Calculations on neutral tantalum on the aluminum site (Ta_Al) (site 1 of 2) in TaTiAl6 (P-6m2, No. 187) (supercell size: 24 atoms, reference: pure elements) with SevenNet-0 (machine-learned potential) yield a defect formation energy of 0.3 eV.